Calculated properties

Task: estimate the LAK result for Li8Rh4AlGa3 in P-43m.
Answer: formation energy -0.5 eV atom⁻¹

Task: estimate the PET-OMat-S (machine-learned potential) result for Ru2Co5Ni3 in P3m1.
Answer: formation energy 0.1 eV atom⁻¹

Q: What does DFT-HSE06 give for monoclinic Ba2Ta2O7 in C2/m, #12?
A: The formation energy is -3.0 eV atom⁻¹.

Task: estimate the DFT-HSE06 result for Y2BiCu3O6 in C2/m.
Answer: formation energy -2.0 eV atom⁻¹